First-principles data

Formula & Space group & Case & Theory & Product ρλ of resistivity and mean free path (constant mean free path, along a) [×10⁻¹⁶ Ω m²] & Product ρλ of resistivity and mean free path (constant mean free path, along c) [×10⁻¹⁶ Ω m²] & Product ρλ of resistivity and mean free path (constant mean free path, from the conductivity's mean over directions) [×10⁻¹⁶ Ω m²] \\
\hline
tetragonal Cu₂BaAs₂ & I4/mmm, #139 & crystal structure from r2SCAN & PBEsol & 12.6 & 20.8 & 14.6 \\